{"formula": "In2Au2ZrScMg2", "sg": "P-4m2", "xc": "DFT-r2SCAN", "density of electronic states g(E) within roughly 0.2 eV on either side of the Fermi level [states/eV per atom]": 0.325}
{"formula": "ordered Hf1.5Zr0.5InC", "sg": "P3m1", "xc": "MS-B86bl", "density of electronic states g(E) within roughly 0.2 eV on either side of the Fermi level [states/eV per atom]": 0.254}
{"formula": "InMg2Rh3", "sg": "P4/mmm", "xc": "r2SCAN+D3(BJ)", "density of electronic states g(E) within roughly 0.2 eV on either side of the Fermi level [states/eV per atom]": 0.386}
{"formula": "MoSi4C5", "sg": "P3m1", "xc": "DFT-HSE06", "density of electronic states g(E) within roughly 0.2 eV on either side of the Fermi level [states/eV per atom]": 0.097}
{"formula": "AgPdLaCa", "sg": "Amm2", "xc": "HSEsol", "density of electronic states g(E) within roughly 0.2 eV on either side of the Fermi level [states/eV per atom]": 0.563, "mean magnitude of the group velocity on the Fermi surface [10⁵ m/s]": 4.575}
{"formula": "ZnAuAgMgCa", "sg": "C2221", "xc": "WC", "density of electronic states g(E) within roughly 0.2 eV on either side of the Fermi level [states/eV per atom]": 0.488}
{"formula": "ZnNi6W", "sg": "P4/mmm", "case": "+1% biaxial strain in the (001) plane", "xc": "DFT-r2SCAN", "density of electronic states g(E) within roughly 0.2 eV on either side of the Fermi level [states/eV per atom]": 0.266, "total energy per atom referenced to zero strain [meV atom⁻¹]": 2.028, "⟨σ∥⟩ (tension positive) [GPa]": 2.805}
{"formula": "PbCdCuAgSe4", "sg": "I-4", "xc": "vdW-DF3-opt1", "density of electronic states g(E) within roughly 0.2 eV on either side of the Fermi level [states/eV per atom]": 0.259}
{"formula": "Zr2Hf2CN3", "sg": "Pmm2", "xc": "DFT-HSE06", "density of electronic states g(E) within roughly 0.2 eV on either side of the Fermi level [states/eV per atom]": 0.251}
{"formula": "VRuAgAu", "sg": "Pmmm", "xc": "DFT (LDA)", "density of electronic states g(E) within roughly 0.2 eV on either side of the Fermi level [states/eV per atom]": 0.723, "spin polarization ratio near the Fermi energy [%]": 68.50, "highest spin moment of any atom [μB]": 1.214}
{"formula": "Ru2MoHf3", "sg": "P4/mmm", "xc": "WC", "remark": "doubtful", "density of electronic states g(E) within roughly 0.2 eV on either side of the Fermi level [states/eV per atom]": 0.644}
{"formula": "AgCd5Pd2", "sg": "Cmmm", "xc": "vdW-DF3-opt1", "density of electronic states g(E) within roughly 0.2 eV on either side of the Fermi level [states/eV per atom]": 0.319}
{"formula": "SrGa2", "sg": "I41/amd", "xc": "r2SCAN+D3(BJ)", "density of electronic states g(E) within roughly 0.2 eV on either side of the Fermi level [states/eV per atom]": 0.547}
{"formula": "Sc4CS3", "sg": "I4/mmm", "xc": "optB86b-vdW", "density of electronic states g(E) within roughly 0.2 eV on either side of the Fermi level [states/eV per atom]": 0.367}
{"formula": "PtAuWV", "sg": "Pmmm", "case": "on the lattice of VWRhPt", "xc": "HSE12s", "density of electronic states g(E) within roughly 0.2 eV on either side of the Fermi level [states/eV per atom]": 0.712, "mean magnitude of the group velocity on the Fermi surface [10⁵ m/s]": 3.914}
{"formula": "La2CaGeN", "sg": "P4/mmm", "xc": "rev-vdW-DF2", "density of electronic states g(E) within roughly 0.2 eV on either side of the Fermi level [states/eV per atom]": 0.428}
{"formula": "Co7Rh", "sg": "Fm-3m", "case": "on the lattice of RhCu7", "xc": "DFT-PBEsol", "density of electronic states g(E) within roughly 0.2 eV on either side of the Fermi level [states/eV per atom]": 1.254, "spin polarization ratio near the Fermi energy [%]": -67.84, "highest spin moment of any atom [μB]": 1.853}
{"formula": "Ag8Al", "sg": "I4/mmm", "case": "-3% biaxial strain in the (110) plane", "xc": "DFT-HSE06", "density of electronic states g(E) within roughly 0.2 eV on either side of the Fermi level [states/eV per atom]": 0.239, "⟨σ∥⟩ (tension positive) [GPa]": -3.035}
{"formula": "Sn4Fe2RuIrSr2", "sg": "C222", "case": "on the lattice of Sr2IrRuFe2Ge4", "xc": "HSEsol", "density of electronic states g(E) within roughly 0.2 eV on either side of the Fermi level [states/eV per atom]": 0.328, "spin polarization ratio near the Fermi energy [%]": 19.33, "highest spin moment of any atom [μB]": 3.032}
{"formula": "Ga3InNAs3", "sg": "Amm2", "xc": "r2SCAN+SOC", "density of electronic states g(E) within roughly 0.2 eV on either side of the Fermi level [states/eV per atom]": 0.167}
{"formula": "AgSrGe3", "sg": "I4mm", "xc": "HISS", "density of electronic states g(E) within roughly 0.2 eV on either side of the Fermi level [states/eV per atom]": 0.199}
{"formula": "RhWZr2", "sg": "P4/mmm", "xc": "DFT-r2SCAN", "density of electronic states g(E) within roughly 0.2 eV on either side of the Fermi level [states/eV per atom]": 0.629, "mean magnitude of the group velocity on the Fermi surface [10⁵ m/s]": 3.975, "free-carrier plasma energy averaged over all directions [eV]": 4.613, "bare in-plane plasma frequency ωp,ab [eV]": 4.831, "Drude plasma energy ħω_p along the c axis [eV]": 4.143, "product of resistivity and electron mean free path, averaged over directions [10⁻¹⁶ Ω m²]": 12.51}
{"formula": "alpha-ThSi2-type LaGe2", "case": "+1.5% uniaxial strain along [001], other dimensions held", "xc": "DFT-PBEsol", "remark": "doubtful", "density of electronic states g(E) within roughly 0.2 eV on either side of the Fermi level [states/eV per atom]": 0.378}
{"formula": "InLi2Ca", "sg": "Fm-3m", "case": "on the lattice of CaAu2In", "xc": "AM05", "density of electronic states g(E) within roughly 0.2 eV on either side of the Fermi level [states/eV per atom]": 0.662, "mean magnitude of the group velocity on the Fermi surface [10⁵ m/s]": 4.037}